Computed values

Q: What does DFT-PBE give for orthorhombic YAl4N5 (Immm)?
A: The volume is 9.9 Å³/atom.